Calculated properties

HSE06 hybrid DFT gives the (10-1) surface of PrVO3 (#14) (top layer 2 O, then O, from the bulk band edges) (remark: 4f levels left out) an electron affinity of 1.89 eV.
r2SCAN+rVV10 gives C12H14CaN8 (#14) a layer electron affinity of 0.38 eV, a layer thickness between outermost nuclei of 6.95 Å, a layer spacing in the crystal of 8.06 Å and a shortest contact between layers of 2.18 Å.
r2SCAN+rVV10 with HSE06 band edges predicts that Bi on the Al site in Al2BiSb (#122) (growth conditions most conducive to defect formation) (remark: further charges may be stable) has a formation energy with Fermi level in mid gap of 1.47 eV.
r2SCAN meta-GGA predicts that the complex formed by a substitutional Au atom and a substitutional Bi atom in Si-I has a binding energy (positive if they attract) (Au_Si(0) + Bi_Si(+1) → Au_Si–Bi_Si(+1)) of 0.26 eV and a binding energy (positive if they attract) (Au_Si(-1) + Bi_Si(+1) → Au_Si–Bi_Si(0)) of 0.68 eV.
r2SCAN with HSE06 band edges predicts that S-site F in CdBeS2 (#33) (Wyckoff site 4a, x = 0.05, y = 0.6, z = 0.66) (remark: further charges may be stable) has an emission width at 300 K (hole capture at charge -1) of 0.44 eV.
r2SCAN+U gives the (20-1) surface of Ti3V2O9 (#15) (top layer O, then TiO, O and V2O, from the bulk band edges) an ionization potential of 5.89 eV.
r2SCAN meta-GGA gives dilute Zr-site Hf in AlB2-type ZrB2 (#191) (remark: with a chemical potential of -3.19 eV for the replaced atom) a heat of solution from its element of -3.20 eV.
r2SCAN with HSE06 band edges gives Mg-site Ho in Mg3TeO6 (#146) (Wyckoff site 3a, x = 0, y = 0, z = 0.49) (remark: further charges may be stable) a unpaired electrons outside 4f shells (charge +1) of 0.00 and a unpaired electrons outside 4f shells (charge 0) of 1.
r2SCAN meta-GGA gives the (001) surface of LiTbO2 (#62) (top layer Li, then half a layer of O, O and Tb, from the bulk band edges) (remark: 4f levels left out) an electron affinity of -0.03 eV.
HSE06 hybrid DFT gives Sb on Ga's site in wurtzite GaN (P63mc) (remark: further charges may be stable) a zero phonon line (hole capture at charge +1) of 2.69 eV, a relaxation energy (hole capture at charge +1) of 0.75 eV, a mean phonon energy (hole capture at charge +1) of 77 meV, a lower bound on the Huang Rhys factor (hole capture at charge +1) of 9.8, a classical barrier to nonradiative capture (hole capture at charge +1) of 1.24 eV and an emission peak if radiative (hole capture at charge +1) of 1.93 eV.
r2SCAN meta-GGA gives the (211) surface of Ir3Ge7 (Im-3m) (ending in 4 Ge over 2 Ge and, on the other side, ending in 2 Ge over Ir3Ge3) a mean surface energy of 1.06 J/m² and a mean tensile surface stress averaged over directions of 0.9 N/m.
r2SCAN meta-GGA gives the (100) surface of β-V3S (top layer V, then V2S) a work function of 3.51 eV.